DFT results

Experiment gives the (110) surface of ZnSe (F-43m) a surface energy of 0.6 J/m² ((110) face, fracture energy, fracture experiments). PET-OMAD-S (machine-learned potential) predicts that a (110)-oriented cubic zinc selenide surface (10.0 Å thick layer) has a surface energy of 0.4 J/m². PET-OMat-S (machine-learned potential) predicts that a neutral W vacancy in tetragonal tungsten digermanide in #139 (27-site supercell, μ_W at the W-rich limit) has a formation energy of 1.5 eV. PBEsol gives ZrTiVN3 in P3m1 an elastic constant C33 of 481.2 GPa, an elastic constant C44 of 214.7 GPa, a Poisson's ratio (Hill average) of 0.253, a longitudinal speed of sound in a polycrystal of 8.957 km/s, a transverse speed of sound in a polycrystal of 5.151 km/s and an elastic Debye temperature of 795.3 K. optB88-vdW predicts that monoclinic Pb₂SeSO₆ in #6 has a hole mass (harmonic mean over directions) of 2.415 m_e, a shear modulus (Hill average) of 23.10 GPa, a Young's modulus (Hill average) of 61.02 GPa, a highest zone-centre vibration of the computed cell of 840.4 cm⁻¹, an energy of mixing from PbSO3 and PbSeO3 in the P21/m structure of -0.800 meV/atom and a Poisson's ratio (Hill average) of 0.321.